Calculated properties

GGA-PBE run on tantalum pentoxide in Pmmn, no. 59, (100) surface plane, t_film = 5.8 Å (remark: doubtful: it includes the strain energy of another functional's geometry) finished: surface energy = 0.72 J m-2
vdW-DF-cx run on ordered Sc0.25Al0.75N in P3m1, no. 156, (11-20) surface plane, t_film = 8.0 Å (remark: doubtful: it includes the strain energy of another functional's geometry) finished: surface energy = 2.16 J m-2
r²SCAN run on MnNbP in Pnma, no. 62, (010) surface plane, t_film = 7.1 Å (remark: doubtful: it includes the strain energy of another functional's geometry) finished: surface energy = 2.21 J m-2
r2SCAN+rVV10 run on chalcopyrite magnesium silicon arsenide, (110) surface plane, t_film = 6.3 Å (remark: doubtful: it includes the strain energy of another functional's geometry) finished: surface energy = 0.86 J m-2
MACE-MPA-0 (machine-learned potential) run on HfMoSi in Pnma, (010) surface, 6.9 Å film finished: surface energy = 2.55 J m-2
PET-OMat-S (machine-learned potential) run on Pd2LaSb2 in P4/nmm, no. 129, (100) surface plane, t_film = 7.0 Å finished: surface energy = 0.72 J m-2
MACE-MPA-0 (machine-learned potential) run on SnMoSi in P3_212, no. 153, (0001) surface plane, t_film = 11.7 Å finished: surface energy = 0.80 J m-2
GGA-PBE run on Cd2MgO3 in P3m1, no. 156, (11-20) surface plane, t_film = 3.5 Å finished: surface energy = 0.65 J m-2
SevenNet-l3i5 (machine-learned potential) run on Au2Sr in P6/mmm, no. 191, (11-20) surface plane, t_film = 9.6 Å finished: surface energy = 0.55 J m-2
GGA-PBE run on GeSc2SeTe3 in Imm2, (100) surface, 11.6 Å film finished: surface energy = 0.07 J m-2
GGA-PBEsol run on RhTi in P-6m2, no. 187, (11-20) surface plane, t_film = 10.0 Å finished: surface energy = 1.93 J m-2
LDA run on AlB2N3 in Imm2, no. 44, (100) surface plane, t_film = 4.1 Å (remark: doubtful: it includes the strain energy of another functional's geometry) finished: surface energy = 2.53 J m-2
optB86b-vdW run on FeB-type titanium monosilicide, (100) surface plane, t_film = 12.9 Å (remark: doubtful: it includes the strain energy of another functional's geometry) finished: surface energy = 2.68 J m-2
GGA-PBEsol run on BeCo2Si in Fm-3m, (110) surface, 7.5 Å film finished: surface energy = 2.65 J m-2
GGA-PBEsol run on PbCdSSe in R3m, no. 160, (11-20) surface plane, t_film = 4.1 Å finished: surface energy = 0.25 J m-2
GGA-PBE run on fcc titanium, (001) surface plane, t_film = 12.3 Å finished: surface energy = 1.62 J m-2; vs experiment: Ti (phase not stated): mean surface energy 1.7 J/m² (high temperature, printed temperature unit doubtful)
r²SCAN run on ordered ZnS0.4Te0.6 in R3m, no. 160, (11-20) surface plane, t_film = 8.2 Å finished: surface energy = 0.25 J m-2
r²SCAN run on MgSnO2 in P2_1/m, no. 11, (010) surface plane, t_film = 5.3 Å (remark: doubtful: it includes the strain energy of another functional's geometry) finished: surface energy = 0.95 J m-2
MACE-MPA-0 (machine-learned potential) run on In3AsSb2 in Imm2, no. 44, (010) surface plane, t_film = 13.5 Å finished: surface energy = 0.38 J m-2
r2SCAN+SOC run on palladium, (111) surface plane, t_film = 4.5 Å (remark: doubtful: it includes the strain energy of another functional's geometry) finished: surface energy = 1.54 J m-2; vs experiment: Pd (fcc, Fm-3m): mean surface energy 2.1 J/m²
GGA-PBE run on InAl4P3As2 in R3m, (11-20) surface, 4.0 Å film finished: surface energy = 0.57 J m-2
PET-MAD-S 1.6 (machine-learned potential) run on GeP3 in R-3m, (10-11) surface, 15.4 Å film finished: surface energy = 0.48 J m-2
GGA-PBE run on ordered ZrSi1.5Ge0.5 in C2, no. 5, (100) surface plane, t_film = 4.5 Å finished: surface energy = 1.33 J m-2
WC run on CoFe in P21/m, (010) surface, 11.8 Å film (remark: doubtful: it includes the strain energy of another functional's geometry) finished: surface energy = 2.66 J m-2